compound	space group	case	measured	functional	remark	result
monoclinic MgCu$_{2}$TiO$_{4}$	C2/m	+2% biaxial strain in the (100) plane	-	PET-MAD-S 1.6 (machine-learned potential)	-	E$_{strain}$ 6.252 meV/atom; average in-plane normal stress (+ tensile, − compressive) 4.293 GPa
monoclinic W$_{2}$Re$_{2}$SSe$_{7}$	Pm	-	-	rVV10	-	V/N 20.9 Å3/atom
rhombohedral ZrSiC$_{2}$	R3m	-	-	GLLB-SC	-	reciprocal of the direction-averaged inverse hole effective mass 0.863 mₑ
tetragonal InSr$_{2}$VO$_{6}$	P4/mmm	-	-	PBEsol	-	DOS within ~0.2 eV of E$_{F}$ 0.080 states/eV per atom
CrTaSe4	-	sheet	-	RPBE	-	electron work function 4.91 eV
rhombohedral Hg$_{5}$S$_{4}$Se	R3m	-	-	PET-MAD-S 1.6 (machine-learned potential)	-	lowest q = 0 optical phonon frequency ν$_{opt}$ (minus sign if imaginary) 16.40 1/cm
tetragonal Sr$_{2}$TiSnO$_{6}$	P4/mmm	at 3 GPa	-	PET-OMAD-S (machine-learned potential)	-	V/N 12.4 Å3/atom
monoclinic Pb$_{4}$Zn$_{2}$SeTe$_{5}$	Pm	-2.4% biaxial strain in the (010) plane	-	GLLB-SC	-	reciprocal of the direction-averaged inverse hole effective mass 0.316 mₑ
LaYAl2O6	P4/mmm	-	-	PBEsol	without LO-TO splitting	maximum zone-center phonon frequency (no LO-TO splitting) 784 1/cm
rhombohedral Zn$_{2}$GaIn$_{3}$O$_{8}$	R-3m	-	-	r2SCAN	-	ΔH$_{f}$ -1.82 eV/atom
trigonal MgBe$_{2}$As$_{2}$	P-3m1	-	-	rSCAN	-	c$_{33}$ 165.9 GPa; c$_{44}$ 33.79 GPa; VRH Poisson's ratio 0.238; polycrystalline longitudinal elastic wave velocity v$_{l}$ 6.135 km s⁻¹; polycrystalline shear wave velocity 3.598 km s⁻¹; Debye temperature derived from elastic moduli 473.0 K
trigonal InGaAlN$_{3}$	P3m1	+1.5% biaxial strain in the (11-20) plane, other dimensions held	-	PBE+D3(BJ)	-	calculated band gap 1.00 eV
ZnCl2	-	sheet	-	PBE	-	electron affinity (EA) 3.40 eV
monoclinic Zr$_{3}$Si$_{3}$N$_{8}$	C2	-	-	PBE	-	reciprocal of the direction-averaged inverse hole effective mass 1.474 mₑ
GeBiSbSe$_{4}$	-	2D sheet, +2.4% biaxial strain in its plane	-	PBEsol	-	mean NN distance 2.801 Å; thickness d from the bottommost to the topmost atom 10.12 Å; minimum first-shell distance around Bi 2.863 Å; largest Bi–ligand distance in the first coordination shell 3.048 Å
tetragonal W$_{4}$BTe	I-4m2	-	-	PBEsol	-	DOS within ~0.2 eV of E$_{F}$ 1.075 states/eV per atom
orthorhombic GeWO$_{5}$	Amm2	-	-	LDA	doubtful: it includes the strain energy of another functional's geometry	ΔH$_{f}$ -2.05 eV/atom
orthorhombic BaSrTi$_{2}$O$_{6}$	Amm2	-	-	rigid-ion Morse (force field)	doubtful	G$_{VRH}$ 90.64 GPa; isotropic Young's modulus in the Voigt–Reuss–Hill (VRH) scheme 229.9 GPa; VRH Poisson's ratio 0.268; polycrystalline longitudinal elastic wave velocity v$_{l}$ 7.176 km s⁻¹; polycrystalline shear wave velocity 4.038 km s⁻¹; Debye temperature derived from elastic moduli 577.2 K
KAsO2	R-3m	-	-	RPBE	without LO-TO splitting	maximum zone-center phonon frequency (no LO-TO splitting) 412 1/cm
MgZnO2	P3m1	+1.2% uniaxial strain along [0001]	-	PBE	-	static dielectric constant κ 7.9
tetragonal PbGeO$_{4}$	I4$_{1}$md	-	-	MACE-MPA-0 (machine-learned potential)	-	c$_{11}$ 261.9 GPa; c$_{12}$ -4.08 GPa; c$_{13}$ 117.4 GPa; c$_{33}$ 372.0 GPa; c$_{44}$ -206.5 GPa
hexagonal ScTlS$_{2}$	P6$_{3}$/mmc	-1.2% biaxial strain in the (10-10) plane	-	TPSS	-	reciprocal of the direction-averaged inverse hole effective mass 0.324 mₑ; E$_{strain}$ 2.721 meV/atom; average in-plane normal stress (+ tensile, − compressive) -1.377 GPa
tetragonal Sr$_{2}$CuCl$_{4}$I$_{2}$	I4/mmm	-	-	r2SCAN	-	density ρ 3.537 g/cc; mean NN distance 2.592 Å
FeB-type TiSi	Pnma	-2.4% uniaxial strain along [100]	unstrained TiSi (Pnma): band gap 0 eV (metallic, no gap)	LDA	-	calculated band gap 0.00 eV
monoclinic WSSe	P2/m	on the lattice of CrSSe	-	rev-vdW-DF2	-	mean NN distance 2.451 Å; average W-site bond length (6 nearest neighbors) 2.476 Å
Mo6NiTe8	R-3	-	-	SevenNet-l3i5 (machine-learned potential)	-	lowest q = 0 optical phonon frequency ν$_{opt}$ (minus sign if imaginary) -114.8 1/cm
trigonal TaNbCN	P3m1	-	-	PET-OMat-S (machine-learned potential)	-	lowest q = 0 optical phonon frequency ν$_{opt}$ (minus sign if imaginary) 156.5 1/cm
cubic NbCo$_{2}$	Fd-3m	-	-	PBEsol	-	DOS within ~0.2 eV of E$_{F}$ 1.568 states/eV per atom
hexagonal TiNbAlC	P-6m2	+2% uniaxial strain along [0001]	-	PET-MAD-S 1.6 (machine-learned potential)	-	lowest q = 0 optical phonon frequency ν$_{opt}$ (minus sign if imaginary) 88.49 1/cm
rhombohedral Ag$_{3}$BiS$_{3}$	R3c	-	-	r2SCAN	-	reciprocal of the direction-averaged inverse hole effective mass 0.481 mₑ
tetragonal SnSi$_{3}$	P-4m2	-	-	GW (G0W0 from LDA)	-	calculated band gap 0.71 eV
tetragonal Cu$_{3}$Ni	I4/mmm	-	-	MEAM (force field)	-	V/N 11.6 Å3/atom